Simulation summary

Task: estimate the transition-state theory on optB88-vdW//r2SCAN+rVV10 result for the reaction O-H* + Ru(EtCp)2 → O-Ru(EtCp)* + EtCpH (Ru(EtCp)2 = bis(ethylcyclopentadienyl)ruthenium) at a full inhibitor layer of (3-aminopropyl)triethoxysilane (bound by APTES + H* → SiC7H18NO2* + C2H6O; 1.4 per nm²), less one molecule per cell, on amorphous SiO₂ with 4.1 OH/nm² (surface cell area 1.45 nm², p = 10 Pa) (remark: not checked against measurements; one patch of a glass that a learned potential made; the slab has a lower form; with estimated vibrations).
Answer: log10[k_des(product) (s⁻¹)] at 250 °C 6.0 and log10 of the reaction probability at 250 °C -16.0